When NbO-type WN (+2% (001) biaxial strain, out-of-plane dimension fixed) is calculated with DFT-r2SCAN, the c-axis resistivity–mean free path product is 12.24 10⁻¹⁶ Ω m², the elastic strain energy is 26.06 meV atom⁻¹ and the average in-plane stress (tensile positive) is 17.21 GPa.

We ran DFT-r2SCAN on Ca2Sb (P4/nmm) and found that its c-axis resistivity–mean free path product is 66.46 10⁻¹⁶ Ω m².

We ran DFT-PBEsol on LaAuAlSi2 (I4mm) and found that its c-axis resistivity–mean free path product is 35.80 10⁻¹⁶ Ω m².

When Lu3GeS2 (P-3m1) (in the unit cell of Sc3GeS2) is calculated with DFT-PBEsol, the c-axis resistivity–mean free path product is 21.72 10⁻¹⁶ Ω m².

We ran DFT-PBEsol on LaNi2P2 (I4/mmm) (-1% equibiaxial strain in (001)) and found that its c-axis resistivity–mean free path product is 13.01 10⁻¹⁶ Ω m², its elastic strain energy is 2.210 meV atom⁻¹ and its average in-plane stress (tensile positive) is -2.497 GPa.

When CdNi (R-3m) is calculated with DFT-PBEsol, the c-axis resistivity–mean free path product is 9.029 10⁻¹⁶ Ω m².

When LaY2HfO (P4/mmm) is calculated with DFT-r2SCAN, the c-axis resistivity–mean free path product is 9.784 10⁻¹⁶ Ω m².

When Y2HfAs3 (P-3m1) is calculated with BEEF-vdW, the c-axis resistivity–mean free path product is 41.18 10⁻¹⁶ Ω m².

When InZrAg (P63/mmc) (in the unit cell of MgZrAg) is calculated with DFT-PBEsol, the c-axis resistivity–mean free path product is 5.074 10⁻¹⁶ Ω m².

When GaAl5 (P-6m2) is calculated with DFT-PBEsol, the c-axis resistivity–mean free path product is 4.657 10⁻¹⁶ Ω m².

We ran DFT-r2SCAN on Au5Ag (P-62m) and found that its c-axis resistivity–mean free path product is 9.877 10⁻¹⁶ Ω m².

We ran DFT-PBEsol on TiC (P6/mmm) (in the unit cell of TiO) and found that its c-axis resistivity–mean free path product is 5.156 10⁻¹⁶ Ω m².

We ran DFT-r2SCAN on TiIrPt (P63/mmc) and found that its c-axis resistivity–mean free path product is 9.748 10⁻¹⁶ Ω m².

We ran DFT-PBEsol on Sr2CaMg3 (P4/mmm) and found that its c-axis resistivity–mean free path product is 15.01 10⁻¹⁶ Ω m².

We ran DFT-r2SCAN on LaAlGe (P6/mmm) and found that its c-axis resistivity–mean free path product is 29.80 10⁻¹⁶ Ω m².

We ran DFT-r2SCAN on Au3ZnAl2 (P4/mmm) (in the unit cell of Ni3ZnAl2) and found that its c-axis resistivity–mean free path product is 9.784 10⁻¹⁶ Ω m².

When LaSc2Zn (P4/mmm) is calculated with DFT-r2SCAN, the c-axis resistivity–mean free path product is 18.57 10⁻¹⁶ Ω m².

We ran DFT-PBEsol on YTaGe (P4/nmm) (on the lattice of YZrGe) and found that its c-axis resistivity–mean free path product is 28.20 10⁻¹⁶ Ω m².

We ran DFT-r2SCAN on Au2Sn3In (P-6m2) and found that its c-axis resistivity–mean free path product is 7.259 10⁻¹⁶ Ω m².

We ran DFT-PBEsol on Ca2MgGa3 (R-3m) (in the unit cell of Ca2MgAl3) and found that its c-axis resistivity–mean free path product is 14.87 10⁻¹⁶ Ω m².

When CdCuZn2 (P4/mmm) (in the unit cell of AgCuZn2) is calculated with DFT-r2SCAN, the c-axis resistivity–mean free path product is 12.86 10⁻¹⁶ Ω m².

When Zr4MgSn (I422) is calculated with DFT-r2SCAN, the c-axis resistivity–mean free path product is 14.90 10⁻¹⁶ Ω m².

When Ti2O (P42/mnm) (in the unit cell of Zr2O) is calculated with DFT-PBEsol, the c-axis resistivity–mean free path product is 13.45 10⁻¹⁶ Ω m².

When Y2S (P63mc) (on the lattice of Sc2S) is calculated with DFT-r2SCAN, the c-axis resistivity–mean free path product is 42.21 10⁻¹⁶ Ω m².